DFT results

tungsten carbide (P-6m2), migration of the Cu interstitial by HSE06 on r2SCAN geometries (remark: not checked against measurements; a hybrid on so coarse a k-mesh is unreliable in a metal) → in-plane migration barrier, (001) plane 4.05 eV
gas-phase dissociative electron attachment e⁻ + GaH3(NCMe) → GaH2(NCMe)⁻ (as loosely held pieces) + H, NCMe: acetonitrile by PBE0-D3(BJ)//ωB97X-D3(BJ) (remark: not checked against measurements) → minimum energy thermochemically required for the reaction at 0 K 2.23 eV
Al3Sc (Pm-3m), Nb migration by the vacancy mechanism, on Al's site, paired with a vacancy of Al by optB86b-vdW on r2SCAN geometries (remark: not checked against measurements; sensitive to the numerical settings; activation energies built on it missed their lab check) → activation energy for migration in three dimensions 1.26 eV, energy of the highest solute–vacancy exchange transition state above the lowest-energy solute–vacancy pair 1.26 eV
lanthanum–cerium co-doped tetragonal HfO$_{2}$ (P42/nmc), on 12.5% and 6.25% of cation sites respectively, with 3.12% of O sites vacant as compensation, stress-free, one quasi-random Hf26La4Ce2O62 cell by r²SCAN (remark: not checked against measurements; the tetragonal cell is distorted, and is tetragonal only on average; the cell is held, and may deform if free) → ⟨ε$_{∞}$⟩ 4.79
amorphous In-Ga-Zn oxide (In:Ga:Zn = 1:1:2), Zn atom (neighbours O at 1.93, 1.95, 1.95 and 2.12 Å; H at 1.96 Å; nearest metal Zn at 2.98 Å; 1.96 Å from the defect) at interstitial H (charge 0; as H on metal; nearest metals Zn at 1.7 Å, Zn at 2.0 Å, Ga at 2.6 Å, Ga at 3.3 Å and In at 3.3 Å) by HSE06 on r2SCAN geometries (remark: a learned potential made the glass; the structure isn't a minimum in HSE06; this form is never the stable one in HSE06) → integrated s spin density within the atom's PAW sphere -0.010 electrons, p-orbital spin population in the atom's PAW sphere -0.005 electrons, local d spin magnetization in the PAW sphere 0.031 electrons
breaking of the Si-O bond in a cluster model of SiO$_{2}$, Si(OSiH$_{3}$)(OH)$_{2}$-OH, by HF with H$_{3}$O⁺ participation in the aqueous phase, 3 further explicit waters, etchant at 1 mol/L, its parts already together, associative path by B3LYP-D4/C-PCM (remark: this method missed its lab check) → Gibbs free energy at 25 °C of the upper point relative to the lower point (points taken from the ωB97M-V barrier) 68.6 kJ mol⁻¹
Ce-doped polar orthorhombic ZrO$_{2}$ (Pca2₁) with Ce on 6.25% of cation sites, (001) film at +1% biaxial strain, one quasi-random Zr30Ce2O64 cell, uniform polarization reversal through the tetragonal structure by r2SCAN+rVV10 (remark: this method missed its lab check; real films switch at far lower fields) → theoretical intrinsic coercivity from the steepest slope of the polarization-reversal path, forward 8.4 MV/cm, intrinsic coercive field from the maximum slope of the switching path, backward 8.2 MV/cm
interstitial C near the interfaces of SiO$_{2}$ on 4H-SiC(0001) and (000-1), 2.2 Å into the amorphous SiO2 from interface 2, the C face, (000-1), of 4H-SiC against SiO2, bonded to 2 O + 1 Si at charge +2, bonded to 1 O + 2 Si at charge -2 by HISS (remark: one site in one model; includes a wider rearrangement of the stack; the same calculation in HSE06 missed its lab check) → Hubbard U of the defect level, U_eff, with q = +1 as the middle charge state -0.21 eV, Hubbard U of the defect level, U_eff, with q = 0 as the middle charge state 2.37 eV, Hubbard U of the defect level, U_eff, with q = -1 as the middle charge state 1.45 eV
formation of SiF(NH$_{2}$)$_{3}$ and SiH$_{4}$ from HF and Si(NH$_{2}$)$_{3}$(SiH$_{3}$) in aqueous solution, undissociated molecules at 1 mol/L in pure water, no explicit solvent by PBE0-D3(BJ)/SMD//B3LYP-D4 (remark: checked against only a few measurements; the continuum hydrates HF too weakly) → reaction Gibbs energy Δ$_{r}$G at 25 °C -150.6 kJ mol⁻¹
Al substituting for Rh at the Σ3 (112)[1-10] symmetric tilt grain boundary in CsCl-type RhAl, substituting for Rh 1.4 Å from the boundary plane, one antisite atom per 0.87 nm² by r²SCAN (remark: not checked against measurements) → E$_{seg}$ relative to a substitutional site in bulk RhAl (negative if bound) -1.30 eV
monoclinic HfO2 (P21/c), Si on Hf's site, charge -1, spin 1/2, about C1 symmetry, nucleus: Si with 3 O at 1.67 to 1.70 Å, part of the defect and with the most spin by HSE06 (remark: the isotropic part lacks core polarization) → Si-29 contact hyperfine constant -1750 MHz, axial spin-dipolar term b of the ²⁹Si A-tensor (A∥ = a$_{iso}$ + 2b) -60.3 MHz
single gas-phase pair of neutral Na and Mo atoms, lowest electronic state found by scalar-relativistic r2SCAN → HOMO eigenvalue at an interatomic distance of 0.2 Å -3.93 eV, HOMO eigenvalue at an interatomic distance of 0.25 Å -3.09 eV, HOMO eigenvalue at an interatomic distance of 0.3 Å -2.13 eV, HOMO eigenvalue at an interatomic distance of 0.35 Å -2.28 eV, HOMO eigenvalue at an interatomic distance of 0.4 Å -3.62 eV, HOMO eigenvalue at an interatomic distance of 0.45 Å -3.87 eV
*SiCl$_{2}$N(C(CH$_{3}$)(NCH$_{3}$))(CH$_{3}$) dissociation to *Me-amd + *SiCl$_{2}$ on the Ni termination of δ-Ni$_{2}$Si(100) (unit cell with b < a < c), Me-amd: N,N'-dimethylacetamidinate by RPBE//rev-vdW-DF2 → activation energy from the adsorbed reactant 0.48 eV
the gas-phase reaction Si(CH3)2(N(CH3)2)2 + Si(NH2)4 → Si(CH3)2(NH2)(N(CH3)2) + Si(NH2)3(N(CH3)2), second reactant: a molecular model of an amino group; surface modeled: silicon nitride by ωB97M-V//ωB97X-D3(BJ) → Eckart κ(T) for the highest transition state at T = 100 °C 1, Eckart κ(T) for the highest transition state at T = 200 °C 1, Eckart κ(T) for the highest transition state at T = 300 °C 1, Eckart κ(T) for the highest transition state at T = 400 °C 1
interstitial O at the coincidence interface of RhAl(110) with O-terminated α-quartz SiO2(0001), most stable site, one solute atom per 1.25 nm², matched at 10:6 surface cells, rotated by 0°, SiO2 strained by 0.9% and -1.1% by r²SCAN (remark: an idealized interface, with no sites tried inside the SiO2; the partner has distorted) → solute-to-nearest-Al distance for the O solute 1.77 angstrom, solute-to-nearest-Rh distance for the O solute 2.25 angstrom, net Bader charge of the O solute -1.49 e, Voronoi volume of the O solute 13.1 Å^3
gas-phase ion-pair formation e⁻ + StBu → (CH3)2CS⁺ + CH3⁻ + e⁻, parent molecule: tert-butanethiyl radical by ωB97M-V//ωB97X-D3(BJ) (remark: not checked against measurements) → minimum energy thermochemically required for the reaction at 0 K 9.77 eV